Simulation summary

The (001) facet of Si₃C (Cmcm, No. 63) (slab thickness = 5.0 Å) was studied in GGA-PBEsol, where its vacuum work function equals 4.74 eV.